First-principles data

* bare Ru(0001), full inhibitor layer of (dimethylamino)trimethylsilane (bound by SiMe3(NMe2) → SiC5H14N* + ½ H2), 1.57 nm² cell, 1.9 molecules per nm²: r2SCAN+rVV10 average C-Ru distance in the surface bonds 2.33 Å, average N-Ru distance in the surface bonds 2.34 Å, mean Bader (QTAIM) charge of a molecule's largest adsorbed fragment -0.38 e, μ_cell(inhibited) − μ_cell(uninhibited), positive for the positive end outward 1.79 e Å